Computed values

Compound & Space group & System & Theory & Remark & Defect formation enthalpy ΔH$_f$ [eV] \\
\hline
CdHg$_4$ZnS$_6$ & #8 & neutral interstitial Cu, 36-atom simulation cell, with respect to the elemental phases & TM & doubtful: it includes the strain energy of another functional's geometry & 1.44 \\
Cr$_3$GaC$_2$ & #194 & neutral missing C atom, 48-atom simulation cell, with respect to the elemental phases & r²SCAN & - & 1.33 \\
VS2N3Cl2 & P-1 & neutral N vacancy (next to 2 S), 32-atom cell, from the pure elements & rVV10 & - & -0.34 \\
IrPt$_2$CuAl$_8$ & #21 & neutral Al on the Pt site (next to 8 Al and 2 Ir), 36-atom simulation cell, with respect to the elemental phases & PET-OMat-S (machine-learned potential) & - & 1.64 \\
HfZr$_2$NbZn$_8$ & #8 & neutral missing Zn atom (site 3 of 4), 36-atom simulation cell, with respect to the elemental phases & PET-OMat-S (machine-learned potential) & - & 1.75 \\
SrAg$_6$Sn$_2$ & #123 & neutral missing Sr atom, 36-atom simulation cell, with respect to the elemental phases & r2SCAN+SOC & doubtful: it includes the strain energy of another functional's geometry & 3.39 \\
InAl$_5$N$_3$P$_3$ & #156 & neutral missing P atom (next to 1 Al and 3 In), 48-atom simulation cell, with respect to the elemental phases & r²SCAN & - & -0.64 \\
La2MnZnN & P4/mmm & neutral N vacancy, 30-atom cell, from the pure elements & MACE-MPA-0 (machine-learned potential) & - & 3.15 \\